Computed values

According to r2SCAN, Ti5Ge3 on ZnS(110) has an interface energy of -0.240 J/m².
According to r2SCAN, the interface between Dy and Ga2AsP(001) has an interface energy of -3.53 J/m².
According to r2SCAN, PtSi on InAs(001) has an interface energy of 0.669 J/m².
According to r2SCAN, the interface between Pt and InGaAs2(001) has an interface energy of -0.402 J/m².
At the r2SCAN level, PtSi on InP(001) shows an interface energy of 0.736 J/m².
At the r2SCAN level, the interface between Os and InP(001) shows an interface energy of 1.35 J/m².
At the r2SCAN level, the interface between Eu and AlGaAs2(001) shows an interface energy of -2.02 J/m².
According to r2SCAN, the interface between Pt and Ga2AsSb(001) has an interface energy of -1.03 J/m².